[r2SCAN+U] tetragonal MgCoF₄ in I4₁md, no. 109: vibrational Helmholtz energy A_vib at 50 K = 55 meV per atom, vibrational Helmholtz energy A_vib at 100 K = 54 meV per atom, vibrational Helmholtz energy A_vib at 200 K = 44 meV per atom, vibrational Helmholtz energy A_vib at 298 K = 27 meV per atom, vibrational Helmholtz energy A_vib at 600 K = -66 meV per atom, vibrational Helmholtz energy A_vib at 1000 K = -247 meV per atom
[DFT-r2SCAN] monoclinic Sr₂CaMoO₆ in P2₁/c, no. 14: vibrational Helmholtz energy A_vib at 50 K = 58 meV per atom, vibrational Helmholtz energy A_vib at 100 K = 56 meV per atom, vibrational Helmholtz energy A_vib at 200 K = 45 meV per atom, vibrational Helmholtz energy A_vib at 298 K = 25 meV per atom, vibrational Helmholtz energy A_vib at 600 K = -72 meV per atom, vibrational Helmholtz energy A_vib at 1000 K = -257 meV per atom
[r2SCAN+U] monoclinic InAlCrF₆ in C2, no. 5: vibrational Helmholtz energy A_vib at 50 K = 51 meV per atom, vibrational Helmholtz energy A_vib at 100 K = 48 meV per atom, vibrational Helmholtz energy A_vib at 200 K = 32 meV per atom, vibrational Helmholtz energy A_vib at 298 K = 8 meV per atom, vibrational Helmholtz energy A_vib at 600 K = -104 meV per atom, vibrational Helmholtz energy A_vib at 1000 K = -310 meV per atom
[DFT-r2SCAN] orthorhombic CaYRh₂Zn in Imm2, no. 44: vibrational Helmholtz energy A_vib at 50 K = 24 meV per atom, vibrational Helmholtz energy A_vib at 100 K = 19 meV per atom, vibrational Helmholtz energy A_vib at 200 K = -3 meV per atom, vibrational Helmholtz energy A_vib at 298 K = -38 meV per atom, vibrational Helmholtz energy A_vib at 600 K = -187 meV per atom, vibrational Helmholtz energy A_vib at 1000 K = -444 meV per atom
[r2SCAN+rVV10] Ba3Pb2Cl10 in R-3m: vibrational Helmholtz energy A_vib at 50 K = 21 meV per atom, vibrational Helmholtz energy A_vib at 100 K = 14 meV per atom, vibrational Helmholtz energy A_vib at 200 K = -13 meV per atom, vibrational Helmholtz energy A_vib at 298 K = -51 meV per atom, vibrational Helmholtz energy A_vib at 600 K = -213 meV per atom, vibrational Helmholtz energy A_vib at 1000 K = -488 meV per atom
[DFT-r2SCAN] ScRhTe in F-43m: vibrational Helmholtz energy A_vib at 50 K = 30 meV per atom, vibrational Helmholtz energy A_vib at 100 K = 27 meV per atom, vibrational Helmholtz energy A_vib at 200 K = 9 meV per atom, vibrational Helmholtz energy A_vib at 298 K = -20 meV per atom, vibrational Helmholtz energy A_vib at 600 K = -153 meV per atom, vibrational Helmholtz energy A_vib at 1000 K = -388 meV per atom
[DFT-r2SCAN] orthorhombic UVSe₃ in Pnma, no. 62: vibrational Helmholtz energy A_vib at 50 K = 25 meV per atom, vibrational Helmholtz energy A_vib at 100 K = 20 meV per atom, vibrational Helmholtz energy A_vib at 200 K = -2 meV per atom, vibrational Helmholtz energy A_vib at 298 K = -36 meV per atom, vibrational Helmholtz energy A_vib at 600 K = -184 meV per atom, vibrational Helmholtz energy A_vib at 1000 K = -440 meV per atom
[DFT-r2SCAN] cubic Ga₄As₃P in P4̄3m, no. 215: vibrational Helmholtz energy A_vib at 50 K = 36 meV per atom, vibrational Helmholtz energy A_vib at 100 K = 33 meV per atom, vibrational Helmholtz energy A_vib at 200 K = 17 meV per atom, vibrational Helmholtz energy A_vib at 298 K = -10 meV per atom, vibrational Helmholtz energy A_vib at 600 K = -134 meV per atom, vibrational Helmholtz energy A_vib at 1000 K = -357 meV per atom
[DFT-r2SCAN] perovskite LiEuH₃: vibrational Helmholtz energy A_vib at 50 K = 111 meV per atom, vibrational Helmholtz energy A_vib at 100 K = 109 meV per atom, vibrational Helmholtz energy A_vib at 200 K = 101 meV per atom, vibrational Helmholtz energy A_vib at 298 K = 89 meV per atom, vibrational Helmholtz energy A_vib at 600 K = 24 meV per atom, vibrational Helmholtz energy A_vib at 1000 K = -111 meV per atom
[DFT-r2SCAN] CaGe2O5 in Pbam: vibrational Helmholtz energy A_vib at 50 K = 76 meV per atom, vibrational Helmholtz energy A_vib at 100 K = 75 meV per atom, vibrational Helmholtz energy A_vib at 200 K = 69 meV per atom, vibrational Helmholtz energy A_vib at 298 K = 57 meV per atom, vibrational Helmholtz energy A_vib at 600 K = -16 meV per atom, vibrational Helmholtz energy A_vib at 1000 K = -166 meV per atom
[DFT-r2SCAN] rhombohedral La₆MoO₁₂ in R3̄, no. 148: vibrational Helmholtz energy A_vib at 50 K = 53 meV per atom, vibrational Helmholtz energy A_vib at 100 K = 50 meV per atom, vibrational Helmholtz energy A_vib at 200 K = 38 meV per atom, vibrational Helmholtz energy A_vib at 298 K = 18 meV per atom, vibrational Helmholtz energy A_vib at 600 K = -85 meV per atom, vibrational Helmholtz energy A_vib at 1000 K = -277 meV per atom
[DFT-r2SCAN] hexagonal gallium iodate (Ga(IO₃)₃) in P6₃, no. 173: vibrational Helmholtz energy A_vib at 50 K = 66 meV per atom, vibrational Helmholtz energy A_vib at 100 K = 63 meV per atom, vibrational Helmholtz energy A_vib at 200 K = 52 meV per atom, vibrational Helmholtz energy A_vib at 298 K = 32 meV per atom, vibrational Helmholtz energy A_vib at 600 K = -63 meV per atom, vibrational Helmholtz energy A_vib at 1000 K = -244 meV per atom
[DFT-r2SCAN] Mg2ZnN2 in I4/mmm: vibrational Helmholtz energy A_vib at 50 K = 65 meV per atom, vibrational Helmholtz energy A_vib at 100 K = 64 meV per atom, vibrational Helmholtz energy A_vib at 200 K = 56 meV per atom, vibrational Helmholtz energy A_vib at 298 K = 40 meV per atom, vibrational Helmholtz energy A_vib at 600 K = -44 meV per atom, vibrational Helmholtz energy A_vib at 1000 K = -211 meV per atom
[DFT-r2SCAN] monoclinic Y₅Ru₂O₁₂ in C2/m, no. 12: vibrational Helmholtz energy A_vib at 50 K = 65 meV per atom, vibrational Helmholtz energy A_vib at 100 K = 64 meV per atom, vibrational Helmholtz energy A_vib at 200 K = 56 meV per atom, vibrational Helmholtz energy A_vib at 298 K = 40 meV per atom, vibrational Helmholtz energy A_vib at 600 K = -44 meV per atom, vibrational Helmholtz energy A_vib at 1000 K = -211 meV per atom
[DFT-r2SCAN] HfTi5N5 in C2/m: vibrational Helmholtz energy A_vib at 50 K = 70 meV per atom, vibrational Helmholtz energy A_vib at 100 K = 69 meV per atom, vibrational Helmholtz energy A_vib at 200 K = 62 meV per atom, vibrational Helmholtz energy A_vib at 298 K = 49 meV per atom, vibrational Helmholtz energy A_vib at 600 K = -29 meV per atom, vibrational Helmholtz energy A_vib at 1000 K = -187 meV per atom
[r2SCAN+rVV10] rhombohedral cesium nonachlorodithallate(III) (Cs₃Tl₂Cl₉) in R3̄c, no. 167: vibrational Helmholtz energy A_vib at 50 K = 20 meV per atom, vibrational Helmholtz energy A_vib at 100 K = 12 meV per atom, vibrational Helmholtz energy A_vib at 200 K = -18 meV per atom, vibrational Helmholtz energy A_vib at 298 K = -59 meV per atom, vibrational Helmholtz energy A_vib at 600 K = -230 meV per atom, vibrational Helmholtz energy A_vib at 1000 K = -516 meV per atom
[r2SCAN+rVV10] orthorhombic K₂CoSe₂ in Ibam, no. 72: vibrational Helmholtz energy A_vib at 50 K = 23 meV per atom, vibrational Helmholtz energy A_vib at 100 K = 17 meV per atom, vibrational Helmholtz energy A_vib at 200 K = -8 meV per atom, vibrational Helmholtz energy A_vib at 298 K = -45 meV per atom, vibrational Helmholtz energy A_vib at 600 K = -201 meV per atom, vibrational Helmholtz energy A_vib at 1000 K = -467 meV per atom
[r2SCAN+rVV10] monoclinic Pd(SO₄)₂ in C2/m, no. 12: vibrational Helmholtz energy A_vib at 50 K = 95 meV per atom, vibrational Helmholtz energy A_vib at 100 K = 94 meV per atom, vibrational Helmholtz energy A_vib at 200 K = 85 meV per atom, vibrational Helmholtz energy A_vib at 298 K = 71 meV per atom, vibrational Helmholtz energy A_vib at 600 K = -3 meV per atom, vibrational Helmholtz energy A_vib at 1000 K = -151 meV per atom
[DFT-r2SCAN] MgCO3 in P321: vibrational Helmholtz energy A_vib at 50 K = 111 meV per atom, vibrational Helmholtz energy A_vib at 100 K = 110 meV per atom, vibrational Helmholtz energy A_vib at 200 K = 105 meV per atom, vibrational Helmholtz energy A_vib at 298 K = 94 meV per atom, vibrational Helmholtz energy A_vib at 600 K = 31 meV per atom, vibrational Helmholtz energy A_vib at 1000 K = -100 meV per atom
[r2SCAN+U] CaMnSi2O6 in C2/c: vibrational Helmholtz energy A_vib at 50 K = 84 meV per atom, vibrational Helmholtz energy A_vib at 100 K = 83 meV per atom, vibrational Helmholtz energy A_vib at 200 K = 76 meV per atom, vibrational Helmholtz energy A_vib at 298 K = 63 meV per atom, vibrational Helmholtz energy A_vib at 600 K = -11 meV per atom, vibrational Helmholtz energy A_vib at 1000 K = -162 meV per atom
[r2SCAN+rVV10] orthorhombic potassium hydrogen cyanamide (CHKN₂) in P2₁2₁2₁, no. 19: vibrational Helmholtz energy A_vib at 50 K = 134 meV per atom, vibrational Helmholtz energy A_vib at 100 K = 131 meV per atom, vibrational Helmholtz energy A_vib at 200 K = 119 meV per atom, vibrational Helmholtz energy A_vib at 298 K = 100 meV per atom, vibrational Helmholtz energy A_vib at 600 K = 13 meV per atom, vibrational Helmholtz energy A_vib at 1000 K = -148 meV per atom
[r2SCAN+rVV10] monoclinic Rb₂SiS₃ in C2/m, no. 12: vibrational Helmholtz energy A_vib at 50 K = 36 meV per atom, vibrational Helmholtz energy A_vib at 100 K = 31 meV per atom, vibrational Helmholtz energy A_vib at 200 K = 8 meV per atom, vibrational Helmholtz energy A_vib at 298 K = -24 meV per atom, vibrational Helmholtz energy A_vib at 600 K = -165 meV per atom, vibrational Helmholtz energy A_vib at 1000 K = -409 meV per atom
[DFT-r2SCAN] germanium (Ge): vibrational Helmholtz energy A_vib at 50 K = 35 meV per atom, vibrational Helmholtz energy A_vib at 100 K = 32 meV per atom, vibrational Helmholtz energy A_vib at 200 K = 14 meV per atom, vibrational Helmholtz energy A_vib at 298 K = -13 meV per atom, vibrational Helmholtz energy A_vib at 600 K = -139 meV per atom, vibrational Helmholtz energy A_vib at 1000 K = -366 meV per atom
[r2SCAN+rVV10] cinnabar mercury telluride: vibrational Helmholtz energy A_vib at 50 K = 11 meV per atom, vibrational Helmholtz energy A_vib at 100 K = 0.0 meV per atom, vibrational Helmholtz energy A_vib at 200 K = -39 meV per atom, vibrational Helmholtz energy A_vib at 298 K = -90 meV per atom, vibrational Helmholtz energy A_vib at 600 K = -291 meV per atom, vibrational Helmholtz energy A_vib at 1000 K = -618 meV per atom